r2SCAN+rVV10 gives NaLiPr₂Te₄ (P2/m) an average electron effective mass of 0.43 m₀.

r²SCAN predicts that HfFe₄Ge₆ (I-42m) has a magnetic moment per atom of 0.00 Bohr magnetons per atom.